* InGaZnO$_{4}$ (amorphous, quench rate = 270 K/ps), O atom (bonded to 1 In, 1 Ga and 1 Zn; 3.31 Å from the defect) at an O vacancy holding one H (charge -1; as H on metal; the missing O was bonded to 2 In, 1 Ga and 1 Zn; nearest metals Zn at 1.8 Å, In at 1.8 Å, Ga at 1.9 Å, In at 2.7 Å and Ga at 3.3 Å): LAK on r2SCAN geometries (remark: such values missed their lab check; a learned potential made the glass; it may ionize in a larger cell; metals trap two of the electrons, and in HSE06 such forms are almost never as stable as charge +1; includes a lasting rearrangement of the glass) C_Q (e²qQ/h) of ¹⁷O 4.43 MHz